Computed values

[r²SCAN] BaSrSnO4 in Cmcm: rate of change of the band gap with pressure = 73.0 meV/GPa, calculated ∂Eg/∂(ln V) = -8.57 eV, calculated derivative of the smallest direct gap with respect to ln V = -8.57 eV, bulk modulus of elasticity = 117 GPa